transition-state theory on rev-vdW-DF2//r2SCAN+rVV10 predicts that the reaction AsH2* + H* → AsH* + H2(g) (elimination from an adsorbed fragment; the group's H leaves with the other site's H) at two bonded surface atoms (Ga-AsH2 and P-H) on otherwise adsorbate-free GaP(110) (1.25 nm² cell) (remark: not checked against measurements; a lower path may exist) has a log₁₀[k(400 °C)/s⁻¹] for the barrier-crossing step of 0.6, a log₁₀[k(550 °C)/s⁻¹] for the barrier-crossing step of 2.8 and a log₁₀[k(700 °C)/s⁻¹] for the barrier-crossing step of 4.3.
HSE06 on r2SCAN geometries gives an O atom (bonded to 2 In and 1 Ga; 3.67 Å from the defect) at interstitial H (charge +1; as a hydroxyl; nearest metals In at 2.6 Å, Ga at 2.6 Å, In at 2.7 Å, In at 2.8 Å and In at 3.5 Å) in amorphous InGaO_x (In/Ga = 2/1) (remark: such values missed their lab check; a learned potential made the glass; the sign means little, as η is near 1) a ¹⁷O quadrupole coupling C_Q (eQV_zz/h) of -6.25 MHz.
DD-r2SCAN gives interstitial H complexed with a substitutional Be dopant in cubic diamond (carbon) (net spin 1 μB at charge 0 and 0 μB at charge -1) (remark: such values missed their lab check) an E(q = 0, Req of q = -1) − E(q = 0, Req of q = 0) of 0.28 eV, a Huang–Rhys factor S for relaxation in charge state 0 from the geometry of charge state -1 of 2.8, a ħΩ (charge 0, 0/-1 configuration coordinate) of 99 meV, an E(q = -1, Req of q = 0) − E(q = -1, Req of q = -1) of 0.37 eV, a Huang–Rhys factor S for relaxation in charge state -1 from the geometry of charge state 0 of 2.9 and a ħΩ (charge -1, 0/-1 configuration coordinate) of 127 meV.
rev-vdW-DF2 predicts that SiH2Cl adsorbed on Si-terminated MnP-type RhSi(011) (axes b < a < c) precovered with 4.4 PF3 per nm² (1.58 nm² cell) (remark: this method missed its lab check on clean surfaces) has an energy of formation from SiH4(g), HCl(g) and H2(g) of -1.28 eV.